## Sc4Ru3Ga (10-10) in R-3m, 3.9 Å thin film
WC results
work function φ: 2.64 eV

## MgTiCuIn, (110) film, about 11 Å thick, with Sn for the outermost In
DFT (r2SCAN) results
remark: doubtful
work function φ: 4.00 eV

## Fe4Zn3, (001)-oriented film, around 10 Å thick, {100} surface in the parent cubic setting, substitutional Ag on the outermost Zn sites
DFT (PBEsol) results
work function φ: 4.42 eV

## AgCrTe2 (10-10) in R-3m, 4.5 Å thin film
DFT (PBEsol) results
work function φ: 4.55 eV

## TaPd3, (10-10)-oriented film, ~14 Å thick ({10-10} of the parent hexagonal lattice), outermost Pd replaced by Au
DFT (r2SCAN) results
work function φ: 4.88 eV

## FeCo4Ni8 in C2/m, (100) surface, 3.9 Å film
AM05 results
work function φ: 3.91 eV

## PdPtGe (100) in I-4m2, 9.9 Å thin film
DFT (PBEsol) results
work function φ: 4.97 eV

## Ag8Al3 in C2/m, (100) surface, 8.8 Å film
r2SCAN+D3(BJ)-ATM+SOC results
work function φ: 4.17 eV

## NbW3Mo in Fmm2, (010) surface, 6.7 Å film
rev-vdW-DF2 results
work function φ: 5.08 eV

## UAsS (100) in P4/nmm, 9.5 Å thin film
hybrid DFT (HSE06) results
work function φ: 3.83 eV

## SrNiSi3 (100) in I4mm, 6.2 Å thin film
DFT (LDA) results
work function φ: 4.02 eV

## VWFe2, (110)-oriented film, with a thickness of about 8 Å
DFT (r2SCAN) results
work function φ: 4.76 eV

## V2Ru (001) in Cmcm, 10.5 Å thin film
DFT (PBEsol) results
work function φ: 4.78 eV

## BaPd2SnSb (010) in P2_1/m, 9.3 Å thin film
r2SCAN+SOC results
work function φ: 3.83 eV

## Hf2CoSn (100) in P2_1/m, 16.3 Å thin film
hybrid DFT (HSE06) results
work function φ: 4.33 eV

## CaZn2GaAl, (100)-oriented film, thickness ≈ 10 Å, indexed as {100} in the underlying tetragonal cell, In substituted for the outermost Al
DFT (PBEsol) results
work function φ: 4.05 eV

## W2B3 (100) in Imm2, 7.6 Å thin film
hybrid DFT (HSE06) results
work function φ: 5.12 eV

## WIrO4 (010) in Cmmm, 10.0 Å thin film
DFT (LDA) results
work function φ: 4.73 eV

## ScAu2Zn2Ga (11-20) in P-3m1, 6.7 Å thin film
DFT (r2SCAN) results
work function φ: 4.36 eV

## Nb2Mo3 in C2/m, (100) surface, 19.4 Å film
DFT (r2SCAN) results
work function φ: 3.63 eV

## Ti2Pt3Zn (100) in C2/m, 8.2 Å thin film
HSE12 results
work function φ: 4.12 eV

## MgGaAs (001) in C2, 15.0 Å thin film
r2SCAN+D3(BJ)-ATM+SOC results
work function φ: 3.27 eV

## WPt5Zn4 (110) in P4/mmm, 7.9 Å thin film
hybrid DFT (HSE06) results
work function φ: 4.74 eV

## AuAg4 (110) in I4/mmm, 6.1 Å thin film
DFT (LDA) results
work function φ: 4.66 eV